{"compound": "AuIn", "space_group": "P21/m", "method": "DFT-r2SCAN", "density of states within about 0.4 eV of the Fermi level [states/eV per atom]": 0.269}
{"compound": "ordered Sn0.4Ge0.6", "space_group": "No. 12", "system": "Sb on the Ge site (site 2 of 3), substituted fraction x = 1/18", "method": "AM05", "density of states within about 0.4 eV of the Fermi level [states/eV per atom]": 0.193}
{"compound": "Rh3Ir3Ti2", "space_group": "No. 187", "system": "neutral Ti vacancy (site 1 of 2), periodic cell with 24 atoms", "method": "DFT-HSE06", "density of states within about 0.4 eV of the Fermi level [states/eV per atom]": 0.480}
{"compound": "CuRu3Ti4", "space_group": "No. 47", "system": "Ta on the Ti site (next to 4 Cu and 4 Ru), substituted fraction x = 1/16", "method": "DFT-r2SCAN", "density of states within about 0.4 eV of the Fermi level [states/eV per atom]": 0.546}
{"compound": "Cu2Sb-type manganese aluminum germanide", "space_group": "No. 129", "system": "Sb on the Ge site, substituted fraction x = 1/8", "method": "r2SCAN+rVV10", "density of states within about 0.4 eV of the Fermi level [states/eV per atom]": 0.349, "spin polarisation near the Fermi level [%]": 24.09, "net spin moment of the cell [μB]": 20.11, "largest spin moment on one atom [μB]": 2.939}
{"compound": "Pt6CuSb", "space_group": "Fm-3m", "system": "In substituting for Sb, 1 in 4", "method": "DFT-HSE06", "density of states within about 0.4 eV of the Fermi level [states/eV per atom]": 0.530}
{"compound": "pyrochlore V2Y2O7", "system": "Mo on the Y site, substituted fraction x = 1/8", "method": "DFT-PBEsol", "density of states within about 0.4 eV of the Fermi level [states/eV per atom]": 0.429, "spin polarisation near the Fermi level [%]": 96.59, "net spin moment of the cell [μB]": 11, "largest spin moment on one atom [μB]": 1.259}
{"compound": "Ga3Ru2Ca", "space_group": "No. 63", "system": "Pd on the Ru site, substituted fraction x = 1/8", "method": "DFT-HSE06", "density of states within about 0.4 eV of the Fermi level [states/eV per atom]": 0.388}
{"compound": "CoRu2Cr", "space_group": "No. 123", "system": "neutral Ru-on-Cr antisite, periodic cell with 32 atoms", "method": "DFT-r2SCAN", "remark": "doubtful", "density of states within about 0.4 eV of the Fermi level [states/eV per atom]": 0.967, "spin polarisation near the Fermi level [%]": -20.52, "net spin moment of the cell [μB]": 2.465, "largest spin moment on one atom [μB]": 2.738}
{"compound": "CrU2N3", "space_group": "No. 71", "method": "DFT-r2SCAN", "remark": "doubtful", "density of states within about 0.4 eV of the Fermi level [states/eV per atom]": 0.774, "spin polarisation near the Fermi level [%]": 44.87, "largest spin moment on one atom [μB]": 1.750}
{"compound": "Hf4S3Se3Te2", "space_group": "P1", "system": "neutral Se-on-S antisite (site 1 of 3), 24-atom cell", "method": "r2SCAN+D3(BJ)", "density of states within about 0.4 eV of the Fermi level [states/eV per atom]": 0.144}
{"compound": "ZnPtIrZr", "space_group": "No. 119", "system": "Hf on the Zr site, substituted fraction x = 1/8", "method": "DFT (LDA)", "density of states within about 0.4 eV of the Fermi level [states/eV per atom]": 0.312}
{"compound": "InZn6Cu6", "space_group": "No. 12", "system": "neutral Cu vacancy (site 2 of 2), periodic cell with 26 atoms", "method": "HISS", "density of states within about 0.4 eV of the Fermi level [states/eV per atom]": 0.202}
{"compound": "AgAu4Pt", "space_group": "No. 36", "system": "neutral Ag-on-Au antisite (next to 3 Ag, 7 Au and 2 Pt), periodic cell with 36 atoms", "method": "DFT-r2SCAN", "density of states within about 0.4 eV of the Fermi level [states/eV per atom]": 0.331}
{"compound": "Ti6PtAu", "space_group": "Pm-3", "system": "Pd substituting for Au, 1 in 4", "method": "HSEsol", "density of states within about 0.4 eV of the Fermi level [states/eV per atom]": 0.787}
{"compound": "InAgRbCl6", "space_group": "No. 5", "system": "neutral interstitial Ag, periodic cell with 27 atoms", "method": "DFT-PBEsol", "remark": "doubtful: the average over energy may be far from the value at the Fermi level itself, and can even change the other way", "density of states within about 0.4 eV of the Fermi level [states/eV per atom]": 0.412}
{"compound": "In2B2PSb3", "space_group": "P-4m2", "method": "DFT (LDA)", "density of states within about 0.4 eV of the Fermi level [states/eV per atom]": 0.136}
{"compound": "AlV3", "space_group": "No. 223", "system": "Li on the Al site, substituted fraction x = 1/8", "method": "DFT-r2SCAN", "density of states within about 0.4 eV of the Fermi level [states/eV per atom]": 1.190, "spin polarisation near the Fermi level [%]": -11.03, "net spin moment of the cell [μB]": 15.25, "largest spin moment on one atom [μB]": 0.577}
{"compound": "Cr3MoV4", "space_group": "No. 47", "system": "neutral Cr vacancy (14-fold site), periodic cell with 32 atoms", "method": "DFT-r2SCAN", "density of states within about 0.4 eV of the Fermi level [states/eV per atom]": 1.009}
{"compound": "RuCuNiPt", "space_group": "No. 44", "method": "DFT-HSE06", "remark": "doubtful", "density of states within about 0.4 eV of the Fermi level [states/eV per atom]": 0.799}
{"compound": "Ir3Sc3Ge2Si", "space_group": "No. 157", "system": "Pt on the Ir site, substituted fraction x = 1/9", "method": "optB86b-vdW", "density of states within about 0.4 eV of the Fermi level [states/eV per atom]": 0.384}
{"compound": "MnHf2B2", "space_group": "No. 127", "system": "Mo on the Mn site, substituted fraction x = 1/6", "method": "DFT-HSE06", "density of states within about 0.4 eV of the Fermi level [states/eV per atom]": 0.270}
{"compound": "ZnBaGe3", "space_group": "No. 107", "method": "WC", "density of states within about 0.4 eV of the Fermi level [states/eV per atom]": 0.320}
{"compound": "LaCaSr2Te4", "space_group": "No. 10", "method": "DFT-r2SCAN", "density of states within about 0.4 eV of the Fermi level [states/eV per atom]": 0.351, "shear modulus (Hill average) [GPa]": 24.62, "Young's modulus (Hill average) [GPa]": 61.61, "Poisson's ratio (Hill average)": 0.251, "longitudinal speed of sound in a polycrystal [km/s]": 3.816, "transverse speed of sound in a polycrystal [km/s]": 2.200}
{"compound": "SnCsSb", "space_group": "No. 12", "method": "DFT (LDA)", "density of states within about 0.4 eV of the Fermi level [states/eV per atom]": 0.237}
{"compound": "PtNi2Cu3Al6", "space_group": "P4mm", "system": "Ag substituting for Ni (site 1 of 2), 1 in 8", "method": "MGGAC", "density of states within about 0.4 eV of the Fermi level [states/eV per atom]": 0.224}
{"compound": "ordered Hf0.5Zr1.5TaN3", "space_group": "No. 8", "method": "HISS", "density of states within about 0.4 eV of the Fermi level [states/eV per atom]": 0.265}
{"compound": "A15 triniobium germanide", "method": "DFT-r2SCAN", "density of states within about 0.4 eV of the Fermi level [states/eV per atom]": 1.033}
{"compound": "1T-palladium diselenide", "system": "Pt on the Pd site, substituted fraction x = 1/9", "method": "rVV10", "density of states within about 0.4 eV of the Fermi level [states/eV per atom]": 0.420}
{"compound": "Zr3HfO", "space_group": "No. 221", "method": "DFT-PBEsol", "density of states within about 0.4 eV of the Fermi level [states/eV per atom]": 0.829, "shear modulus (Hill average) [GPa]": 73.68, "Young's modulus (Hill average) [GPa]": 188.2, "elastic constant C11 [GPa]": 220.3, "elastic constant C12 [GPa]": 101.0, "elastic constant C44 [GPa]": 84.87}
{"compound": "Al5Ni2Co5", "space_group": "No. 5", "system": "neutral Co-on-Al antisite (next to 8 Al, 2 Co and 2 Ni), periodic cell with 36 atoms", "method": "DFT-r2SCAN", "density of states within about 0.4 eV of the Fermi level [states/eV per atom]": 0.728, "spin polarisation near the Fermi level [%]": -52.36, "net spin moment of the cell [μB]": 25, "largest spin moment on one atom [μB]": 1.828}
{"compound": "Cu4Ni3Co", "space_group": "No. 115", "system": "neutral Cu-on-Co antisite, periodic cell with 32 atoms", "method": "DFT-r2SCAN", "density of states within about 0.4 eV of the Fermi level [states/eV per atom]": 0.804, "spin polarisation near the Fermi level [%]": -54.56, "net spin moment of the cell [μB]": 10.93, "largest spin moment on one atom [μB]": 1.997}